Compound	Space group	Case	Method	Remark	Result
tetragonal La3FeSb	P4mm, No. 99	-	PET-OMat-S (machine-learned potential)	-	cell volume per atom 29.0 Å^3/atom
Ba2Au2SnAs	P-6m2	-	GGA-PBEsol	-	electrical resistivity at 300 K 120.7 μΩ cm
rhombohedral ordered Mg0.8Zn0.2Te	R3m, No. 160	-	SevenNet-l3i5 (machine-learned potential)	-	VRH shear modulus G 12.79 GPa; modulus of elasticity (Hill average) 33.97 GPa; elastic stiffness coefficient c11 53.39 GPa; elastic stiffness coefficient c12 24.28 GPa; elastic stiffness coefficient c13 20.80 GPa; elastic stiffness coefficient c33 57.42 GPa
monoclinic Cu2Al2S3Te	C2, No. 5	+0.75% biaxial strain parallel to (100)	DSH	-	calculated band gap 2.91 eV
Sc2InAl2N5	R-3m	-	GGA-PBEsol	-	CBM effective mass 0.40 m_0
tetragonal LaAg2Ga2	I4/mmm, No. 139	-	PET-MAD-S 1.6 (machine-learned potential)	-	E_f -0.50 eV per atom
HfGeO4	Cmmm	-	LDA	-	polycrystalline shear wave velocity 3.832 km/s; Debye temperature from elastic constants 576.9 K
zinc-blende CdTe	F-43m, No. 216	(111)-plane biaxial strain: +2%, cell clamped out of plane	vdW-DF2	-	energy difference ΔE with respect to the unstrained lattice 5.458 meV/atom; average in-plane stress (σ_xx + σ_yy)/2 (tensile > 0) 1.207 GPa
orthorhombic Cs2AgTaSe4	Fddd, No. 70	under uniaxial strain of -1% in the [010] direction	GGA-PBEsol	-	static dielectric constant ε_0 7.5
Fe2Co	Cmmm	-	LDA	-	electronic density of states near the Fermi level (within about 0.2 eV) 0.818 states/eV per atom; spin polarization near E_F -15.00 %; largest single-site spin moment (m_max) 2.512 μB
Zr2N2O	I4/mmm	-	LAK	-	E_f -2.41 eV per atom
monoclinic Na2CdSiSe2Te2	C2, No. 5	lattice fixed to that of Ag2CdSiSe2Te2	r²SCAN	without LO-TO splitting	top zone-centre optical mode 439 cm^-1
rutile RuO2	-	+1% biaxial strain parallel to (110)	GFN1-xTB (tight binding)	-	energy difference ΔE with respect to the unstrained lattice 2.134 meV/atom; average in-plane stress (σ_xx + σ_yy)/2 (tensile > 0) 3.178 GPa
orthorhombic HfNb2C2	Immm, No. 71	-	GGA-PBEsol	-	calculated band gap 0.00 eV
Tl2ZrF6	P-3m1	-	HSE06	-	calculated smallest valence-to-conduction band gap at the same k-point 6.286 eV
Mg2CuInS4	I-42m	-	LDA	-	hole conductivity effective mass (directional harmonic mean) 0.523 m_0; VRH shear modulus G 22.43 GPa; modulus of elasticity (Hill average) 60.91 GPa; elastic stiffness coefficient c11 88.14 GPa; elastic stiffness coefficient c12 64.63 GPa; elastic stiffness coefficient c13 61.99 GPa